Within PBE, orthorhombic NbSn2 (space group Fddd) (+1% uniaxial strain along [010], other dimensions held) is found to have a DOS within ~0.4 eV of EF of 0.509 states/eV per atom. Within PET-OMAD-S+D3(BJ) (machine-learned potential), LuTaO4 (space group P-4m2) (at 10 GPa) (remark: without LO-TO splitting) is found to have an ω_max(Γ) of 700 cm-1. In experiments on unstrained Ga0.5In0.5As (alloy, F-43m), the band gap is 0.81 eV. Within r2SCAN, CuAu-I ordered As2GaIn (+3% uniaxial strain along [110]) is found to have a calculated minimum direct energy gap of 0.145 eV. ZnSnO3 (space group R32) was studied in MACE-MPA-0 (machine-learned potential), where its Voigt–Reuss–Hill shear modulus equals 49.76 GPa, its Young's modulus (Voigt–Reuss–Hill average) equals 135.0 GPa, its c11 equals 246.5 GPa, its c12 equals 141.7 GPa, its c13 equals 101.0 GPa and its c33 equals 238.2 GPa. In5Al2NAs6 (space group Imm2) was studied in PBE, where its ΔHf equals -0.19 eV per atom. Within PBEsol, monoclinic HfSi4Ti2Zr (space group Pm) is found to have a ΔHf of -0.88 eV per atom. rhombohedral SbScSeTe2 (space group R3m) (-3% biaxial strain in the (0001) plane) was studied in PBE+D3(BJ), where its out-of-plane strain normal to (0001) equals 2.256 %. Within MEAM (force field), cubic Al2Mg (space group Fd-3m) (-0.75% biaxial strain in the (001) plane) is found to have an average volume per atom of 18.8 A^3/atom. Within AM05, C15 CaAl2 (space group Fd-3m) is found to have a DOS within ~0.2 eV of EF of 0.464 states/eV per atom. Within PBE+D3(BJ), monoclinic titanium tetrachloride (space group P2/c) is found to have a lowest q = 0 optical phonon frequency ν_opt (minus sign if imaginary) of 46.27 cm-1, a direction-averaged optical dielectric constant of 3.982 and a long-wavelength refractive index n∞ averaged over polarisation directions of 1.995. MnFeCo2Ni4 (space group C2/m) (-2.4% uniaxial strain along [001]) was studied in PBEsol, where its average volume per atom equals 10.5 A^3/atom. tetragonal Fe2Mo2N (space group P4/mmm) was studied in MACE-MPA-0 (machine-learned potential), where its incompressibility equals 205 GPa. tetragonal IrLaO4Rb (space group I4mm) was studied in PBE, where its lattice parameter a equals 3.983 Å, its cell length c equals 12.82 Å, its D_calc equals 7.846 g/cm3 and its mean nearest-neighbour (NN) spacing equals 2.153 Å. Within r2SCAN, NbTiSi4 (space group C2/m) (+1.5% biaxial strain in the (001) plane, other dimensions held) is found to have a calculated energy gap of 0.00 eV. Experimentally, unstrained CdS (zincblende, F-43m) has a band gap of 2.4 eV (300 K, direct). Within PW91, zinc blende cadmium sulfide (space group F-43m) (-3% uniaxial strain along [001]) is found to have a calculated energy gap of 0.90 eV. Within PET-OMAD-S (machine-learned potential), tetragonal Ba2Bi (space group I4/mmm) (-1% biaxial strain in the (001) plane) is found to have an average volume per atom of 42.5 A^3/atom. Within LDA (VWN), Sr2ZrTiO6 (space group P4/mmm) is found to have a calculated minimum direct energy gap of 2.422 eV. A sheet of GaTe was studied in HSE06@PBE, where its ionization potential (IP) equals 5.64 eV. In experiments on unstrained HgTe (F-43m), the shear modulus is 14.6 GPa (290 K, Hill average from single-crystal stiffnesses), the Young's modulus is 39.4 GPa (290 K, Hill average from single-crystal stiffnesses), the C44 is 20.4 GPa (single crystal, 290 K) and the Poisson's ratio is 0.35 (290 K, Hill average from single-crystal stiffnesses). In experiments on unstrained HgTe (zinc blende, F-43m), the C12 is 36.6 GPa (300 K). In experiments on unstrained HgTe (zincblende, F-43m), the C11 is 54.8 GPa (290 K). Within PBE, zinc blende mercury telluride (on the lattice of CdTe) (remark: doubtful) is found to have a Voigt–Reuss–Hill shear modulus of 11.92 GPa, a Young's modulus (Voigt–Reuss–Hill average) of 32.27 GPa, a c11 of 45.67 GPa, a c12 of 32.48 GPa, a c44 of 17.70 GPa and a Poisson's ratio (Voigt–Reuss–Hill average) of 0.354. tetragonal Cu3MnN (space group P4/mmm) was studied in SevenNet-l3i5 (machine-learned potential) (remark: not the ground state), where its incompressibility equals 185 GPa. Within r2SCAN, tetragonal N5Ti8 (space group P-4m2) is found to have an average volume per atom of 11.6 A^3/atom. Within MEAM (force field), tetragonal Fe2MnNi9 (space group P4/mmm) is found to have a c44 of 103.9 GPa. Within PBEsol, SrAl2HfO6 (space group R32) (at 4.5 GPa) is found to have a relative volume change of -2.282 %. tetragonal Ni6S2Sb (space group I4mm) was studied in r2SCAN, where its average volume per atom equals 13.1 A^3/atom. Within r2SCAN, orthorhombic NbSi2Ti (space group Immm) (-3.6% uniaxial strain along [010], other dimensions held) is found to have a DOS within ~0.2 eV of EF of 0.480 states/eV per atom and a ⟨vF⟩ of 5.665 10⁵ m/s. Within PBE, LiMg2Pt (space group Fm-3m) (+1% biaxial strain in the (001) plane) is found to have a DOS within ~0.2 eV of EF of 0.374 states/eV per atom, a ⟨vF⟩ of 8.094 10⁵ m/s, a total energy per atom referenced to zero strain of 0.775 meV atom⁻¹ and a mean in-plane normal stress in the tension-positive convention of 0.829 GPa. GeSi5C5Sn (space group Pm) was studied in PET-MAD-S 1.6 (machine-learned potential), where its average volume per atom equals 12.5 A^3/atom. Within r2SCAN, rhombohedral Bi2PbSn (space group R3m) (at 4 GPa) is found to have a DOS within ~0.2 eV of EF of 0.468 states/eV per atom and a ⟨vF⟩ of 10.75 10⁵ m/s. tetragonal AlNb (space group P4/mmm) was studied in PBE, where its ΔHf equals -0.29 eV per atom. cubic F6KMg2Rb (space group Fm-3m) was studied in vdW-DF2, where its average volume per atom equals 14.1 A^3/atom. rhombohedral Hf3N8Si3 (space group R3) was studied in PBEsol, where its D_calc equals 7.511 g/cm3, its mean nearest-neighbour (NN) spacing equals 1.811 Å, its lattice parameter a equals 9.153 Å, its cell length c equals 6.689 Å and its average nearest-neighbor distance at the 4-coordinate Hf site equals 2.093 Å. hexagonal N5Ta2W3 (space group P-6m2) was studied in PET-OMat-S (machine-learned potential), where its incompressibility equals 341 GPa.